{"formula": "Cd2SeS", "sg": "P-4m2", "xc": "r2SCAN+SOC", "undoped carriers of each sign (900 K) [per cm³]": 1.8e+16}
{"formula": "Rh2MoO6", "sg": "P42/mnm", "xc": "r²SCAN", "nearest neighbours (Mo–O) [Å]": 1.91, "nearest neighbours (Rh–O) [Å]": 1.98}